First-principles data

## MgScGaO4 in Imma, at 300 K
r2SCAN meta-GGA results
50% thermal conductivity accumulation frequency at 100 nm grain size: 125 cm-1
90% thermal conductivity accumulation frequency at 100 nm grain size: 290 cm-1